Computed values

| crystal | space group | case | method | remark | result | experiment |
|---|---|---|---|---|---|---|
| LuGeSi | Cmcm | with the lattice vectors of YGeSi | MACE-MPA-0 (machine-learned potential) | - | B<sub>0</sub> 59 GPa | - |
| NaGaBi | C2/m | - | DFT (PBEsol) | - | B<sub>0</sub> 19 GPa | - |
| Sr<sub>2</sub>SnI<sub>6</sub> | R-3m | - | PET-OMAD-S+D3(BJ) (machine-learned potential) | - | Hill shear modulus 7.56 GPa; Hill-averaged Young's modulus 19.67 GPa; C<sub>11</sub> 27.18 GPa; C<sub>12</sub> 10.81 GPa; C<sub>13</sub> 11.81 GPa; C<sub>33</sub> 24.81 GPa | - |
| ordered Zn<sub>0.8</sub>Hg<sub>0.2</sub>S<sub>0.4</sub>Te<sub>0.6</sub> | Cm | - | MACE-MPA-0 (machine-learned potential) | - | B<sub>0</sub> 46 GPa | - |
| Na<sub>2</sub>PtF<sub>6</sub> | P-3m1 | - | PET-MAD-S 1.6 (machine-learned potential) | doubtful: the cell is unstable against strain in DFT | C<sub>11</sub> 85.19 GPa; C<sub>12</sub> 31.74 GPa; C<sub>13</sub> 24.96 GPa; C<sub>33</sub> 50.47 GPa; C<sub>44</sub> -8.72 GPa | - |
| MgY<sub>2</sub>SiN<sub>4</sub> | I-42m | - | DFT (r2SCAN) | - | volume per atom 14.3 A^3/atom | - |
| SrIrRhO<sub>6</sub> | P-31m | - | DFT (r2SCAN) | - | magnetization M 0.14 μB/atom | - |
| InAl7As7P | Cm | - | DFT (r2SCAN) | - | direction-averaged hole mass m<sub>h</sub> (harmonic mean) 0.305 mₑ | - |
| TaRh | Pm-3m | - | LAK | - | DOS near E<sub>F</sub> (about ±0.2 eV) 1.356 states/eV per atom; mean Fermi speed 4.400 10⁵ m/s | - |
| Hf<sub>4</sub>NbN<sub>4</sub> | I4/m | - | PET-MAD-S 1.6 (machine-learned potential) | - | minimum optical phonon frequency ω<sub>min</sub> at the Γ point (imaginary modes negative) 108.6 cm^-1 | - |
| HfZr<sub>2</sub>MoN<sub>4</sub> | C2 | - | DFT (PBEsol) | - | mean bond length between the Mo site and its 6 nearest neighbours 2.248 angstrom | - |
| InGa<sub>2</sub>Al<sub>3</sub>P<sub>6</sub> | P3m1 | - | PET-OMat-S (machine-learned potential) | - | C<sub>44</sub> 36.59 GPa; Poisson's ratio from the Hill-averaged bulk and shear moduli 0.258; empirically predicted hardness H<sub>V</sub> 6.525 GPa; polycrystalline longitudinal sound velocity 6.320 km/s; transverse sound velocity v<sub>t</sub> of the polycrystalline aggregate 3.610 km/s; Debye temperature from elastic constants 427.9 K | - |
| TaPt<sub>2</sub>Se<sub>4</sub>STe | Cm | - | SevenNet-0 (machine-learned potential) | - | E<sub>form</sub> -0.54 eV per atom | - |
| B<sub>2</sub>AsN | P-4m2 | - | MACE-MPA-0 (machine-learned potential) | doubtful: it relaxed to a cell whose proportions differ from the given one's by over 8% | B<sub>0</sub> 246 GPa | - |
| ZrIrSi | P2<sub>1</sub>/m | - | hybrid DFT (HSE06) | doubtful: it includes the strain energy of another functional's geometry | energy relative to the P-62m phase 15.07 meV/atom | - |
| PtCoNi | P3m1 | - | DFT (r2SCAN) | - | minimum optical phonon frequency ω<sub>min</sub> at the Γ point (imaginary modes negative) 31.26 cm^-1 | - |
| MoCu<sub>3</sub>RuNi<sub>3</sub> | Aem2 | - | hybrid DFT (HSE06) | - | DOS near E<sub>F</sub> (about ±0.4 eV) 0.593 states/eV per atom | - |
| TiPt<sub>2</sub>Al | P4/mmm | under biaxial strain of -1% in the (001) plane | EAM (force field) | doubtful: it relaxed to a cell whose proportions differ from the given one's by over 8% | minimum optical phonon frequency ω<sub>min</sub> at the Γ point (imaginary modes negative) 61.68 cm^-1 | - |
| ZrV<sub>4</sub>Se<sub>10</sub> | P-3m1 | - | r2SCAN+rVV10 | - | volume per atom 21.3 A^3/atom | - |
| La<sub>2</sub>S<sub>2</sub>HF | P-6m2 | with the lattice vectors of La<sub>2</sub>Se<sub>2</sub>HF | DFT (r2SCAN) | - | theoretical direct band gap 2.801 eV | - |
| C<sub>8</sub>H<sub>4</sub>N<sub>2</sub>S<sub>2</sub> | P2<sub>1</sub>/c | - | DFT (LDA) | - | direction-averaged hole mass m<sub>h</sub> (harmonic mean) 3.063 mₑ | - |
| TaAl<sub>6</sub> | C2/m | - | PBEsol+SOC | - | DOS near E<sub>F</sub> (about ±0.2 eV) 0.469 states/eV per atom | - |
| Ti<sub>3</sub>B<sub>2</sub>O | C2/m | - | DFT (r2SCAN) | - | E<sub>form</sub> -1.35 eV per atom | - |
| IrSbTe | Pmn2<sub>1</sub> | - | WC | doubtful: it includes the strain energy of another functional's geometry | E<sub>form</sub> -0.42 eV per atom | - |
| Cu2ZnGaTe4 | I-4 | +0.5% uniaxial strain along [100] | HSEsol | - | theoretical E<sub>gap</sub> 0.00 eV | - |
| Zr5MoSi4 | P4/m | - | DFT (r2SCAN) | - | R at 589 nm 51.72 %; optical constant n at 589 nm 3.381; extinction coefficient k at 589 nm 2.970; optical constant n at 193 nm 2.167; extinction coefficient k at 193 nm 2.373 | - |
| Co<sub>5</sub>Al<sub>4</sub>Ge | P4/mmm | ferromagnetic | BEEF-vdW | - | theoretical E<sub>gap</sub> 0.00 eV | - |
| PdNi<sub>6</sub>Si<sub>4</sub> | P3m1 | - | MACE-MPA-0 (machine-learned potential) | - | volume per atom 12.4 A^3/atom | - |
| ZnTe | P6422 | -3% biaxial strain in the (10-10) plane | DFT (r2SCAN) | - | m<sub>e</sub>* 0.09 mₑ | unstrained ZnTe (cubic, F-43m): electron mass = 0.122 m_e |
| Ta<sub>5</sub>Rh | Cmmm | ε_[100] = +2%, uniaxial | r2SCAN+D3(BJ)-ATM | doubtful: the average over energy may be far from the value at the Fermi level itself, and can even change the other way | DOS near E<sub>F</sub> (about ±0.2 eV) 0.675 states/eV per atom | - |
| C22H12S2 | P21 | - | HSE06+D3(BJ) | - | m<sub>e</sub>* 1.77 mₑ | - |
| Ag5Ni4 | I4/mmm | - | PET-OMat-S (machine-learned potential) | - | volume per atom 14.6 A^3/atom | - |